- (101) surface of α-cristobalite SiO$_2$ with a single-silanol density of 4.9 nm⁻², O atom (in a molecule with no bond to the surface; bonded to C and Si; accepting an H bond from O; one of 3 alike) of intact adsorbed SiPh(OMe)3, surface coverage 0.61 nm⁻²: PBEsol ΔSCF on r²SCAN+rVV10 geometries (remark: its lab check passed, but had no case like this) O 1s core-electron binding energy (CEBE) from the adsorbate-free substrate's vacuum level on a scale anchored to one measured line 538.65 eV, XPS chemical shift of O 1s from the substrate component 0.71 eV
- hydroxyl-terminated α-Al$_2$O$_3$(0001) at a bridging OH coverage of 15.3 nm⁻², surface O atom (bonded to H and 2 Al, and to Al of the adsorbate; donating 2 H bonds to O; level with the adsorbate-free surface's top heavy atom; one of 2 alike) beside the adsorbed product of the step O-AlMe(OiPr)* + H2O → O-Al(OH)(OiPr)* + CH4 (earlier: AlMe2(OiPr) monomer binds at O-H and loses Me as CH4), surface coverage 0.73 nm⁻²: PBEsol ΔSCF on r²SCAN+rVV10 geometries (remark: its lab check passed, but had no case like this; the product may have lower forms) O 1s core-electron binding energy (CEBE) from the adsorbate-free substrate's vacuum level on a scale anchored to one measured line 535.93 eV, XPS chemical shift of O 1s from the substrate component 1.59 eV
- HfO$_2$($\bar{1}$11) (monoclinic, hydroxylated, 2.3 terminal OH nm⁻² + 2.3 bridging OH nm⁻²), surface O atom (bonded to 3 Hf, and to Hf of the adsorbate; 1.5 Å below the adsorbate-free surface's top heavy atom) beside the adsorbed product of the step O-H* + HfCl4 → O-HfCl3* + HCl, surface coverage 0.76 nm⁻²: r²SCAN ΔSCF on r²SCAN+rVV10 geometries (remark: its lab check passed, but had no case like this; the product may have lower forms) O 1s core-electron binding energy (CEBE) from the adsorbate-free substrate's vacuum level on a scale anchored to one measured line 535.16 eV, XPS chemical shift of O 1s from the substrate component -0.05 eV, initial-state term of ΔE$_B$(O 1s) relative to the substrate line -0.09 eV, final-state (screening) contribution to the O 1s binding energy shift from the substrate line 0.04 eV